Calculated properties

Task: estimate the G0W0 with the Wannier-Mott model (from r2SCAN) result for double perovskite Ba2InSbO6 (remark: with the binding by the Wannier-Mott model).
Answer: calculated optical gap by G0W0 and the Bethe-Salpeter equation 2.96 eV and energy of the lowest direct exciton by G0W0 and the Bethe-Salpeter equation 2.96 eV

When In0.5Ga1.5O3 (alloy) is measured, the band gap is 4.55 eV (film).
Q: What does G0W0 with the Bethe-Salpeter equation (from r2SCAN) give for ordered In0.5Ga1.5O3 (No. 2)?
A: The calculated optical gap by G0W0 and the Bethe-Salpeter equation is 4.14 eV, the energy of the lowest direct exciton by G0W0 and the Bethe-Salpeter equation is 4.18 eV and the calculated binding energy of the exciton that the optical gap counts is 0.23 eV.

Task: estimate the G0W0 with the Wannier-Mott model (from r2SCAN) result for spinel ZnIn2O4 (Fd-3m) (remark: with the binding by the Wannier-Mott model).
Answer: calculated optical gap by G0W0 and the Bethe-Salpeter equation 3.12 eV and energy of the lowest direct exciton by G0W0 and the Bethe-Salpeter equation 3.16 eV

Task: estimate the G0W0 with the Bethe-Salpeter equation (from r2SCAN) result for Ba2TiS4 (No. 62).
Answer: calculated optical gap by G0W0 and the Bethe-Salpeter equation 3.20 eV, energy of the lowest direct exciton by G0W0 and the Bethe-Salpeter equation 3.20 eV and calculated binding energy of the exciton that the optical gap counts 0.39 eV